Computed values

Formula, System, Theory, Remark, ⁷¹Ga QCC (C_Q) [MHz]
amorphous InGaZnO4, "Ga atom (bonded to 6 O; to 5 O without the defect; 3.61 Å from the defect) at an O vacancy (charge 0; the missing O was bonded to 3 In and 1 Zn; nearest metals In at 1.5 Å, In at 2.0 Å, In at 2.4 Å, Zn at 2.5 Å and Zn at 3.1 Å)", LAK on r2SCAN geometries, such values missed their lab check; a learned potential made the glass, -23.4